DFT results

| formula | case | theory | remark | result |
|---|---|---|---|---|
| gas-phase abstraction Ru(C6H6)(chd) + CH3 → Ru(cyclo[CH2CHCHCHCHCH])(C6H6) + CH4 | chd: 1,3-cyclohexadiene | PW6B95-D3(BJ)//ωB97X-D3(BJ) | the same calculation in ωB97M-V missed its lab check on activation energies | activation enthalpy at 298 K relative to the separated reactants on the doublet surface 22.2 kJ/mol |
| silylation channel of the gas-phase MoO₂Cl₂ + Si₂Cl₆ reaction leading to MoO₂(SiCl₃)Cl + SiCl₄ | - | PBE0-D3(BJ)//ωB97X-D3(BJ) | not checked against measurements | activation enthalpy ΔH‡ at 298 K for the singlet pathway from isolated reactants 213.9 kJ/mol |
| gas-phase reaction Ir(MeCp)(chd) + H2 → IrH(chd) + MeCpH | chd: 1,3-cyclohexadiene | ωB97M-V//PBE0-D3(BJ) | not checked against measurements; the saddle lies below the separated products; oxidative addition wasn't searched | enthalpy of activation at 298 K (one step, relative to separated reactants) 158.0 kJ/mol; ΔG‡ (298 K, 1 bar), one step, relative to separated reactants 194 kJ/mol; ΔG‡ (500 K, 1 bar), one step, relative to separated reactants 219 kJ/mol; ΔG‡ (700 K, 1 bar), one step, relative to separated reactants 245 kJ/mol |
| bimolecular gas-phase exchange NbCl₅ + SiH₂I₂ → NbCl₄I + SiH₂ClI | - | PBE0-D3(BJ)//ωB97X-D3(BJ) | not checked against measurements | activation enthalpy ΔH‡ at 298 K for the singlet pathway from isolated reactants 57.1 kJ/mol |
| silylation channel of the gas-phase TiF₄ + SiHCl₃ reaction leading to Ti(SiCl₃)F₃ + HF | - | CCSD(T)//ωB97X-D3(BJ) | not checked against measurements; its basis overbinds saddles with such heavy atoms, so the barrier is probably too low | activation enthalpy ΔH‡ at 298 K for the singlet pathway from isolated reactants 220.5 kJ/mol |
| gas-phase reaction Mg(OMe)2 + H2O → Mg(OH)(OMe) + MeOH | - | CCSD(T)//PBE0-D3(BJ) | not checked against measurements; the saddle lies below the separated products; the reactants first form a complex; the barrier from the reactants' complex may be much higher | enthalpy of activation at 298 K (one step, relative to separated reactants) -79.6 kJ/mol |
| gas-phase reaction SnCl3(OiPr) → SnHCl3 + Me2CO | - | ωB97M-V//PBE0-D3(BJ) | not checked against measurements | single-step barrier height in enthalpy at 298 K 183.6 kJ/mol; one-step activation free energy at 298 K and 1 bar 186 kJ/mol; one-step activation free energy at 500 K and 1 bar 188 kJ/mol; one-step activation free energy at 700 K and 1 bar 189 kJ/mol |
| gas-phase reaction Ga(iBu)3 → GaH(iBu)2 + Me2C=CH2 | - | r2SCAN-D4//PBE0-D3(BJ) | the same calculation in ωB97M-V missed its lab check | single-step barrier height in enthalpy at 298 K 109.3 kJ/mol |
| the gas-phase reaction EtCpH → cyclo[C(CHCH3)CHCHCHCH] + H2 | EtCpH: 1-ethylcyclopentadiene | rev-vdW-DF2//PBE0-D3(BJ) | the same calculation in ωB97M-V missed its lab check on main-group barriers | activation enthalpy of an individual reaction step at 298 K 341.9 kJ/mol |
| gas-phase reaction between BCl₃ and SiF₂ yielding the insertion product BCl₂SiClF₂ | - | ωB97M-V//ωB97X-D3(BJ) | this method missed its lab check on activation energies | activation enthalpy ΔH‡ at 298 K for the singlet pathway from isolated reactants 17.8 kJ/mol |
| the gas-phase reaction Te(tBu)2 + HF → Te(tBu)F + isobutane | - | ωB97M-V//PBE0-D3(BJ) | not checked against measurements; the barrier from the reactants' complex may be much higher | enthalpy of activation at 298 K (one step, relative to separated reactants) 199.8 kJ/mol; ΔG‡ (298 K, 1 bar), one step, relative to separated reactants 238 kJ/mol; ΔG‡ (500 K, 1 bar), one step, relative to separated reactants 266 kJ/mol; ΔG‡ (700 K, 1 bar), one step, relative to separated reactants 294 kJ/mol |
| gas-phase reaction TiCp(NMe2)3 + HF → TiF(NMe2)3 + CpH | - | ωB97M(2)//PBE0-D3(BJ) | not checked against measurements; the barrier from the reactants' complex may be much higher | enthalpy of activation at 298 K (one step, relative to separated reactants) 53.2 kJ/mol |
| the gas-phase reaction B(NHtBu)3 → B(NH2)(NHtBu)2 + Me2C=CH2 | - | PBE0-D3(BJ) | not checked against measurements | single-step barrier height in enthalpy at 298 K 275.5 kJ/mol; entropy of activation at 298 K and 1 bar (one step) -8 J/(mol K) |
| gas-phase reaction SiH2(NHtBu)2 → SiH(NHtBu) + tBuNH2 | - | ωB97M(2)//PBE0-D3(BJ) | not checked against measurements | single-step barrier height in enthalpy at 298 K 294.4 kJ/mol |
| gas-phase reaction ZnHCl → Zn + HCl | - | r2SCAN-D4//PBE0-D3(BJ) | not checked against measurements; the program warned about an electronic state | single-step barrier height in enthalpy at 298 K 268.9 kJ/mol |
| gas-phase reaction Ir(Me-amd)3 + H2O → Ir(OH)(Me-amd)2 + HMe-amd | Me-amd: N,N'-dimethylacetamidinato | r2SCAN-D4//PBE0-D3(BJ) | not checked against measurements; the saddle lies below the separated products; the barrier from the reactants' complex may be much higher | enthalpy of activation at 298 K (one step, relative to separated reactants) 44.5 kJ/mol |
| gas-phase reaction MoOF4 + SiH(NH2)3 → MoH(O)F3 + SiF(NH2)3 | second reactant: a molecular model of a hydride on nitride; surface modeled: silicon nitride | CCSD(T)//ωB97X-D3(BJ) | not checked against measurements; another of the model's groups binds in the highest saddle, which may lie too low; its basis overbinds saddles with such heavy atoms, so the barrier is probably too low | activation enthalpy ΔH‡ at 298 K for the singlet pathway from isolated reactants 12.6 kJ/mol |
| gas-phase reaction CuCp2 + H2O → CuCp(OH) + CpH | - | CCSD(T)//PBE0-D3(BJ) | not checked against measurements; the saddle lies below the separated products; a large T1 diagnostic; the program warned about an electronic state; the barrier from the reactants' complex may be much higher | enthalpy of activation at 298 K (one step, relative to separated reactants) 59.2 kJ/mol |
| silylation channel of the gas-phase HfCl₄ + Si₂H₆ reaction leading to Hf(SiH₃)Cl₃ + SiH₃Cl | - | ωB97M-V//ωB97X-D3(BJ) | not checked against measurements | activation enthalpy ΔH‡ at 298 K for the singlet pathway from isolated reactants 151.2 kJ/mol |
| the gas-phase reaction Al(CH2CHCH2)I2 → Al(CH2CHCH)I + HI | - | ωB97M-V//PBE0-D3(BJ) | this method missed its lab check on main-group barriers; the saddle lies below the separated products | activation enthalpy of an individual reaction step at 298 K 216.6 kJ/mol |
| silylation channel of the gas-phase CuCl + SiH₂Cl₂ reaction leading to Cu(SiHCl₂) + HCl | - | PW6B95-D3(BJ)//ωB97X-D3(BJ) | not checked against measurements | activation enthalpy ΔH‡ at 298 K for the singlet pathway from isolated reactants 82.8 kJ/mol |
| gas-phase oxygen transfer Ru(PhEt) + N2O → RuO(PhEt) + N2 | PhEt: ethylbenzene | PW6B95-D3(BJ)//ωB97X-D3(BJ) (ωB97X-V for some structures) | the same calculation in ωB97M-V missed its lab check on activation energies; a lower saddle may exist | activation enthalpy ΔH‡ at 298 K for the singlet pathway from isolated reactants -17.2 kJ/mol |
| gas-phase reaction Ru(cymene) + Si(NH2)4 → RuH(NHSi(NH2)3)(cymene) | second reactant: a molecular model of an amino group; surface modeled: silicon nitride; cymene: p-cymene | PBE0-D3(BJ)//ωB97X-D3(BJ) (ωB97X-V for some structures) | not checked against measurements; another of the model's groups binds in the highest saddle, which may lie too low | activation enthalpy ΔH‡ at 298 K for the singlet pathway from isolated reactants -94.1 kJ/mol |
| the gas-phase reaction Hf(vinyl)(NMe2)3 → HfH(NMe2)3 + C2H2 | - | PBE0-D3(BJ) | not checked against measurements | single-step barrier height in enthalpy at 298 K 200.6 kJ/mol; entropy of activation at 298 K and 1 bar (one step) -11 J/(mol K) |
| gas-phase abstraction Ir(MeCp)(cod) + CH3 → Ir(cyclo[CH2CH2CHCHCH2CHCHCH])(MeCp) + CH4 | cod: 1,5-cyclooctadiene | r2SCAN-D4//ωB97X-D3(BJ) | the same calculation in ωB97M-V missed its lab check on activation energies | activation enthalpy at 298 K relative to the separated reactants on the doublet surface 18.1 kJ/mol |
| gas-phase reaction Pt(MeCp)(CH3)3 → Pt(CH3)2 + cyclo[C(CH3)CH(CH3)CHCHCH] | - | PBE0-D3(BJ) | the same calculation in ωB97M-V missed its lab check on main-group barriers | activation enthalpy of an individual reaction step at 298 K 191.0 kJ/mol; activation entropy at 298 K and 1 bar (one step) -6 J/(mol K) |
| the gas-phase reaction MoOCl4 + HF → MoOFCl3 + HCl | - | r2SCAN-D4//PBE0-D3(BJ) | not checked against measurements; the barrier from the reactants' complex may be much higher | enthalpy of activation at 298 K (one step, relative to separated reactants) 11.6 kJ/mol |
| gas-phase oxidative addition Pt(CH3)2(cod) + SiH2Cl2 → PtH(SiHCl2)(CH3)2(cod) | cod: 1,5-cyclooctadiene | r2SCAN-D4//ωB97X-D3(BJ) | the same calculation in ωB97M-V missed its lab check on activation energies | activation enthalpy ΔH‡ at 298 K for the singlet pathway from isolated reactants 45.8 kJ/mol |
| the gas-phase reaction Zr(NHMe)(OMe)3 → ZrH(OMe)3 + HN=CH2 | - | CCSD(T)//PBE0-D3(BJ) | not checked against measurements; the saddle lies below the separated products | single-step barrier height in enthalpy at 298 K 170.2 kJ/mol |
| gas-phase reaction Si(CH3)3(OCH(CH2N(CH3)2)(CH3)) → CH3N(CH3)CH2CHCH2 + Si(CH3)3(OH) | - | rev-vdW-DF2//PBE0-D3(BJ) | the same calculation in ωB97M-V missed its lab check on main-group barriers | activation enthalpy of an individual reaction step at 298 K 224.5 kJ/mol |
| the gas-phase reaction Pt(CH2CHCH2)2 → Pt + CH2CHCH2CH2CHCH2 | - | rev-vdW-DF2//PBE0-D3(BJ) | the same calculation in ωB97M-V missed its lab check on main-group barriers; the saddle lies below the separated products; the products need a change of spin | activation enthalpy of an individual reaction step at 298 K 193.9 kJ/mol |
| vapor-phase conversion of RhCl(PF₃)₂ into RhHCl₂(PF₃)₂ via HCl oxidative addition | - | CCSD(T)//ωB97X-D3(BJ) | the same calculation in ωB97M-V missed its lab check on activation energies; its basis overbinds saddles with such heavy atoms, so the barrier is probably too low | activation enthalpy ΔH‡ at 298 K for the singlet pathway from isolated reactants -12.4 kJ/mol |